DFT results

Within MACE-MPA-0+D3(BJ) (machine-learned potential), Ca3PBrI2 (Pm) (remark: without LO-TO splitting) is found to have a highest optical phonon frequency at Γ of 305 cm-1. SnHf2Sb3 (P-4m2, no. 115) (biaxially strained by +0.75% in the (100) plane) was studied in HSE06 (remark: without LO-TO splitting), where its highest optical phonon frequency at Γ equals 197 cm-1.